Crystal; System; Method; Remark; Standard ΔG at 25 °C [kJ mol⁻¹]
aqueous conversion of [Ba(C2H6O7P2)(H2O)7] (capped square antiprismatic, singlet, ligand bound by 2 phosphoryl O, protonated at alcohol O and phosphoryl O ×2) to [Ba(C2H6O7P2)(H2O)5] (dodecahedral, singlet, ligand bound by 1 alcohol OH and 2 phosphoryl O, protonated at coordinated alcohol O and phosphoryl O ×2); "balanced by liquid water; ligand, in any protonation state: 1-hydroxyethane-1,1-diphosphonate"; ωB97M-V/SMD//B3LYP-D4 with 12 explicit outer waters and a learned potential's vibrations; "not checked against measurements; unsure by about 10 kJ/mol"; 32.0
the aqueous conversion of [Fe(CH2N5)2(H2O)4] (octahedral, quintet, ligand bound by 2 ring N) to [Fe(CH2N5)(CH3N5)(OH)(H2O)3] (octahedral, quintet, ligand bound by 2 ring N, protonated at ring N); "balanced by liquid water; ligand, in any protonation state: 5-aminotetrazolate"; ωB97M-V/SMD//B3LYP-D4 with no outer waters; not checked against measurements; 23.9
aqueous conversion of [Ti(C3H2O4)2(OH)(H2O)]⁻ (octahedral, singlet, ligand bound by 4 carboxyl O) to [TiO(C3H2O4)(C3H3O4)]⁻ (square pyramidal, singlet, ligand bound by 4 carboxyl O, protonated at carboxyl O); "balanced by liquid water; ligand, in any protonation state: malonate"; r2SCAN-D4/SMD//B3LYP-D4 with no outer waters; not checked against measurements; 31.2
the aqueous conversion of [Ba(C6H4O2)(OH)(H2O)6]⁻ (distorted capped square antiprismatic, singlet, ligand bound by 2 phenolic O) to [Ba(C6H4O2)(OH)(H2O)5]⁻ (dodecahedral, singlet, ligand bound by 2 phenolic O); "balanced by liquid water; ligand, in any protonation state: catecholate"; ωB97M-V/SMD//B3LYP-D4 with no outer waters; not checked against measurements; 4.0
aqueous conversion of [WF(OH)3(H2O)2] (distorted octahedral, triplet) to [WF(OH)3(H2O)] (trigonal bipyramidal, triplet); equation balanced using liquid H2O; ωB97M-V/SMD//B3LYP-D4 with no outer waters; not checked against measurements; 2.2
aqueous conversion of [Cr(C2H8NO)(OH)(H2O)4]³⁺ (octahedral, quartet, ligand bound by 1 alcohol OH, protonated at amine N and coordinated alcohol O) to [Cr(C2H7NO)(H2O)5]³⁺ (octahedral, quartet, ligand bound by 1 alcohol O, protonated at amine N); "balanced by liquid water; ligand, in any protonation state: ethanolamine"; ωB97M-V/SMD//B3LYP-D4 with no outer waters; not checked against measurements; -2.2
aqueous conversion of [Co(C3H2O4)(OH)(H2O)3] (octahedral, singlet, ligand bound by 2 carboxyl O) to [Co(C3H2O4)(OH)(H2O)3] (octahedral, quintet, ligand bound by 2 carboxyl O); ligand, in any protonation state: malonate; PBE0-D3(BJ)/SMD//B3LYP-D4 with no outer waters; not checked against measurements; -15.3
the aqueous conversion of [Ce(P2O7)(H2O)6]⁻ (square antiprismatic, doublet, ligand bound by 2 phosphoryl O) to [Ce(P2O7)(H2O)5]⁻ (dodecahedral, doublet, ligand bound by 3 phosphoryl O); "balanced by liquid water; ligand, in any protonation state: pyrophosphate"; r2SCAN-D4/SMD//B3LYP-D4 with no outer waters; "not checked against measurements; Ce's f orbital was held fixed, which can move it by several kJ/mol"; 12.0
aqueous conversion of [Ag(C2H3N3)2]⁺ (linear, singlet, ligand bound by 2 ring N, protonated at ring N ×2) to [Ag(C2H3N3)2(H2O)]⁺ (T-shaped, singlet, ligand bound by 2 ring N, protonated at ring N ×2); "balanced by liquid water; ligand, in any protonation state: 1,2,4-triazole"; PBE0-D3(BJ)/SMD//B3LYP-D4 with no outer waters; not checked against measurements; 8.3
aqueous conversion of [CeO(C2H5NO2)(H2O)5]²⁺ (pentagonal bipyramidal, singlet, ligand bound by 1 carboxyl O, protonated at amine N) to [CeO(C2H5NO2)(H2O)4]²⁺ (pentagonal bipyramidal, singlet, ligand bound by 2 carboxyl O, protonated at amine N); "balanced by liquid water; ligand, in any protonation state: glycinate"; ωB97M-V/SMD//B3LYP-D4 with no outer waters; not checked against measurements; -7.5
the aqueous conversion of [Mn(C2H3O2)(OH)(H2O)4] (distorted octahedral, sextet, ligand bound by 1 carboxyl O) to [Mn(C2H3O2)(OH)(H2O)3] (octahedral, sextet, ligand bound by 2 carboxyl O); "balanced by liquid water; ligand, in any protonation state: acetate"; LC-ωPBE-D3(BJ)/SMD//B3LYP-D4 with no outer waters; not checked against measurements; -18.1
aqueous conversion of [Bi(CH3N5)(OH)2(H2O)3]⁺ (distorted octahedral, singlet, ligand bound by 1 ring N, protonated at ring N) to [Bi(CH3N5)(OH)2(H2O)]⁺ (seesaw, singlet, ligand bound by 1 ring N, protonated at ring N); "balanced by liquid water; ligand, in any protonation state: 5-aminotetrazolate"; PBE0-D3(BJ)/SMD//B3LYP-D4 with no outer waters; not checked against measurements; -17.0
the aqueous conversion of [Cd(C4H5O6)(H2O)6]⁺ (capped trigonal prismatic, singlet, ligand bound by 1 carboxyl O, protonated at alcohol O ×2 and carboxyl O) to [Cd(C4H5O6)(H2O)4]⁺ (octahedral, singlet, ligand bound by 2 carboxyl O, protonated at alcohol O ×2 and carboxyl O); "balanced by liquid water; ligand, in any protonation state: L-tartrate"; LC-ωPBE-D3(BJ)/SMD//B3LYP-D4 with no outer waters; not checked against measurements; -24.7
aqueous conversion of [Co(C10H12N2O8)]⁻ (octahedral, singlet, ligand bound by 2 amine N and 4 carboxyl O) to [Co(C10H12N2O8)(H2O)]⁻ (octahedral, singlet, ligand bound by 2 amine N and 3 carboxyl O); "balanced by liquid water; ligand, in any protonation state: ethylenediaminetetraacetate"; PBE0-D3(BJ)/SMD//B3LYP-D4 with no outer waters; not checked against measurements; 29.0
aqueous conversion of [NbO(C3H2O4)(C3H3O4)(H2O)2] (distorted pentagonal bipyramidal, singlet, ligand bound by 4 carboxyl O, protonated at carboxyl O) to [NbO(C3H2O4)(C3H3O4)(H2O)] (octahedral, singlet, ligand bound by 4 carboxyl O, protonated at carboxyl O); "balanced by liquid water; ligand, in any protonation state: malonate"; r2SCAN-D4/SMD//B3LYP-D4 with no outer waters; not checked against measurements; 7.2
the aqueous conversion of [Y(C2H4NO2)2(H2O)4]⁺ (dodecahedral, singlet, ligand bound by 2 amine N and 2 carboxyl O) to [Y(C2H4NO2)(C2H5NO2)(OH)(H2O)4]⁺ (square antiprismatic, singlet, ligand bound by 1 amine N and 2 carboxyl O, protonated at amine N); "balanced by liquid water; ligand, in any protonation state: glycinate"; LC-ωPBE-D3(BJ)/SMD//B3LYP-D4 with no outer waters; not checked against measurements; 22.5
aqueous conversion of [NbO(C2H4NO2)(C2H5NO2)(OH)2] (distorted octahedral, singlet, ligand bound by 1 amine N and 2 carboxyl O, protonated at amine N) to [NbO(C2H4NO2)2(OH)(H2O)] (pentagonal bipyramidal, singlet, ligand bound by 2 amine N and 2 carboxyl O); "balanced by liquid water; ligand, in any protonation state: glycinate"; PBE0-D3(BJ)/SMD//B3LYP-D4 with no outer waters; not checked against measurements; 7.9
aqueous conversion of [Cd(C2HO4)(H2O)5]⁺ (octahedral, singlet, ligand bound by 1 carboxyl O, protonated at carboxyl O) to [Cd(C2HO4)(H2O)4]⁺ (octahedral, singlet, ligand bound by 2 carboxyl O, protonated at carboxyl O); "balanced by liquid water; ligand, in any protonation state: oxalate"; PBE0-D3(BJ)/SMD//B3LYP-D4 with no outer waters; not checked against measurements; -2.5
the aqueous conversion of [Ce(C6H8N3O2)(H2O)7]²⁺ (tricapped trigonal prismatic, doublet, ligand bound by 1 amine N and 1 carboxyl O, protonated at ring N) to [Ce(C6H8N3O2)(H2O)6]²⁺ (tricapped trigonal prismatic, doublet, ligand bound by 1 amine N, 1 carboxyl O and 1 ring N, protonated at ring N); "balanced by liquid water; ligand, in any protonation state: L-histidinate"; ωB97M-V/SMD//B3LYP-D4 with 12 explicit outer waters and a learned potential's vibrations; "not checked against measurements; unsure by about 10 kJ/mol"; 16.0
the aqueous conversion of [Mn(SO4)(OH)(H2O)4]⁻ (distorted octahedral, sextet, ligand bound by 1 sulfuryl O) to [Mn(SO4)(OH)(H2O)2]⁻ (tetrahedral, sextet, ligand bound by 1 sulfuryl O); "balanced by liquid water; ligand, in any protonation state: sulfate"; LC-ωPBE-D3(BJ)/SMD//B3LYP-D4 with no outer waters; not checked against measurements; -10.3
aqueous conversion of [WO2(C6H5O3)(OH)2]⁻ (distorted octahedral, singlet, ligand bound by 1 carbonyl O and 1 phenolic O) to [WO3(C6H5O3)]⁻ (trigonal bipyramidal, singlet, ligand bound by 1 carbonyl O and 1 phenolic O); "balanced by liquid water; ligand, in any protonation state: maltolate"; ωB97M-V/SMD//B3LYP-D4 with no outer waters; not checked against measurements; 6.3
aqueous conversion of [Ti(C2O4)3]²⁻ (distorted octahedral, singlet, ligand bound by 6 carboxyl O) to [Ti(C2HO4)(C2O4)2(OH)]²⁻ (octahedral, singlet, ligand bound by 5 carboxyl O, protonated at carboxyl O); "balanced by liquid water; ligand, in any protonation state: oxalate"; LC-ωPBE-D3(BJ)/SMD//B3LYP-D4 with no outer waters; not checked against measurements; 23.6
aqueous conversion of [MoO(C4H4O6)(OH)(H2O)2] (distorted octahedral, doublet, ligand bound by 1 alcohol O and 1 carboxyl O, protonated at alcohol O and carboxyl O) to [MoO(C4H4O6)(OH)(H2O)] (trigonal bipyramidal, doublet, ligand bound by 1 alcohol O and 1 carboxyl O, protonated at alcohol O and carboxyl O); "balanced by liquid water; ligand, in any protonation state: L-tartrate"; LC-ωPBE-D3(BJ)/SMD//B3LYP-D4 with no outer waters; not checked against measurements; -17.7
the aqueous conversion of [Hf(C2O4)3(H2O)2]²⁻ (square antiprismatic, singlet, ligand bound by 6 carboxyl O) to [Hf(C2O4)3(H2O)]²⁻ (capped octahedral, singlet, ligand bound by 6 carboxyl O); "balanced by liquid water; ligand, in any protonation state: oxalate"; ωB97M-V/SMD//B3LYP-D4 with no outer waters; not checked against measurements; 11.5
the aqueous conversion of [Sr(C10H12N2O8)(H2O)3]²⁻ (tricapped trigonal prismatic, singlet, ligand bound by 2 amine N and 4 carboxyl O) to [Sr(C10H12N2O8)(H2O)2]²⁻ (dodecahedral, singlet, ligand bound by 2 amine N and 4 carboxyl O); "balanced by liquid water; ligand, in any protonation state: ethylenediaminetetraacetate"; LC-ωPBE-D3(BJ)/SMD//B3LYP-D4 with no outer waters; not checked against measurements; -21.5
aqueous conversion of [Zn(C2H3O2)3(H2O)3]⁻ (octahedral, singlet, ligand bound by 3 carboxyl O) to [Zn(C2H3O2)3(H2O)2]⁻ (trigonal bipyramidal, singlet, ligand bound by 3 carboxyl O); "balanced by liquid water; ligand, in any protonation state: acetate"; r2SCAN-D4/SMD//B3LYP-D4 with no outer waters; not checked against measurements; -5.4
aqueous conversion of [La(HSO4)(H2O)7]²⁺ (square antiprismatic, singlet, ligand bound by 1 sulfuryl O, protonated at sulfuryl O) to [La(HSO4)(H2O)8]²⁺ (capped square antiprismatic, singlet, ligand bound by 1 sulfuryl OH, protonated at coordinated sulfuryl O); "balanced by liquid water; ligand, in any protonation state: sulfate"; LC-ωPBE-D3(BJ)/SMD//B3LYP-D4 with no outer waters; not checked against measurements; 24.9
aqueous conversion of [WOF4(H2O)]⁻ (distorted octahedral, doublet) to [WOF4]⁻ (square pyramidal, doublet); equation balanced using liquid H2O; r2SCAN-D4/SMD//B3LYP-D4 with no outer waters; not checked against measurements; 11.6
aqueous conversion of [Ti(NO3)(H2O)5]²⁺ (pentagonal bipyramidal, doublet, ligand bound by 2 O) to [Ti(NO3)(H2O)6]²⁺ (square antiprismatic, doublet, ligand bound by 2 O); "balanced by liquid water; ligand, in any protonation state: nitrate"; PBE0-D3(BJ)/SMD//B3LYP-D4 with no outer waters; not checked against measurements; 27.7
the aqueous conversion of [Ce(C2H3O2)2(OH)(H2O)3] (distorted dodecahedral, doublet, ligand bound by 4 carboxyl O) to [Ce(C2H3O2)2(OH)(H2O)3] (pentagonal bipyramidal, doublet, ligand bound by 3 carboxyl O); ligand, in any protonation state: acetate; LC-ωPBE-D3(BJ)/SMD//B3LYP-D4 with no outer waters; not checked against measurements; 3.1
aqueous conversion of [Cu(NH3)5(H2O)]³⁺ (octahedral, triplet) to [Cu(NH3)5(H2O)]³⁺ (octahedral, singlet); -; ωB97M-V/SMD//B3LYP-D4 with no outer waters; not checked against measurements; 5.7
aqueous conversion of [TeO(HO2)(OH)2]⁻ (seesaw, singlet, ligand bound by 1 O, protonated at O) to [TeO2(HO2)]⁻ (trigonal pyramidal, singlet, ligand bound by 1 O, protonated at O); "balanced by liquid water; ligand, in any protonation state: peroxide"; LC-ωPBE-D3(BJ)/SMD//B3LYP-D4 with no outer waters; not checked against measurements; 7.9